We ran GGA-PBE on a (010) slab of KSb (P2₁/c) (7.1 Å film) and found that its electron affinity is 2.92 eV.

When a (112̄0) slab of AlScN₂ (P3m1) (6.7 Å film) is calculated with HSE, the electron affinity is 1.84 eV.

When the (010) surface of Ge3SSeTe (Cm) (8.0 Å film) is calculated with PW91, the electron affinity is 4.24 eV.

When the (101) surface of Bi2O2Te (I4/mmm) (11.4 Å film) is calculated with r²SCAN, the electron affinity is 3.27 eV.

We ran r2SCAN+D4 on a sheet of BiSbTe₃ (R3m) (1 layer) (remark: doubtful) and found that its electron affinity is 4.20 eV.

We ran HSE06@PBE on a (010) slab of GaAlAs₂ (Cm) (4.0 Å film) and found that its electron affinity is 3.43 eV.

When a (112̄0) slab of TiSiC₂ (P3m1) (4.9 Å film) is calculated with PW91, the electron affinity is 3.84 eV.

When a (112̄0) slab of SnPbSe₂ (R3̄m) (8.7 Å film) is calculated with r²SCAN, the electron affinity is 3.62 eV.

We ran GGA-PBE on a (010) slab of Ge₅STe₄ (Cm) (8.2 Å film) and found that its electron affinity is 4.01 eV.

We ran LDA on the (110) surface of SnSSe (Imma) (8.0 Å film) and found that its electron affinity is 5.22 eV.

We ran GGA-PBEsol on a (112̄0) slab of AlGaO₃ (R3̄) (9.8 Å film) and found that its electron affinity is 4.75 eV.

We ran LAK on a (112̄0) slab of BiSb (R3m) (6.7 Å film) and found that its electron affinity is 4.22 eV.

When a sheet of monoclinic GaTe (2 layers) is calculated with PBE+D3(BJ), the electron affinity is 3.91 eV.

We ran r²SCAN on a (001) slab of TiHfO₄ (C2/m) (14.4 Å film) and found that its electron affinity is 3.41 eV.

We ran GGA-PBEsol on the (11-20) surface of CdHgSe2 (P3m1) (4.3 Å film) and found that its electron affinity is 3.92 eV.

We ran HSE06@PBE on the (11-20) surface of Zn2SSe (P3m1) (7.9 Å film) and found that its electron affinity is 3.43 eV.

When a (100) slab of Al₆P₃As₂Sb (C2) (12.0 Å film) is calculated with GGA-PBE, the electron affinity is 4.40 eV.

We ran GGA-PBE on a (110) slab of chalcopyrite GaAgSe₂ (4.2 Å film) and found that its electron affinity is 3.73 eV.

We ran GGA-PBE on a (112̄0) slab of LiNbO3-type TaLiO₃ (5.1 Å film) and found that its electron affinity is 2.37 eV.

We ran LDA on a sheet of α-HgI₂ (3 layers) and found that its electron affinity is 4.91 eV.

When a (100) slab of monoclinic NiNaO₂ (10.1 Å film) is calculated with r²SCAN, the electron affinity is 5.60 eV.

When the (010) surface of LiAsSe2 (Cc) (8.1 Å film) is calculated with HSE06+D3(BJ), the electron affinity is 4.43 eV.

We ran PBE+D3(BJ) on a (110) slab of AgBa₂Sb (Fm3̄m) (5.9 Å film) and found that its electron affinity is 1.95 eV.

When a (110) slab of LaNaO₂ (I4₁/amd) (5.1 Å film) is calculated with PBE+rVV10L, the electron affinity is 2.03 eV.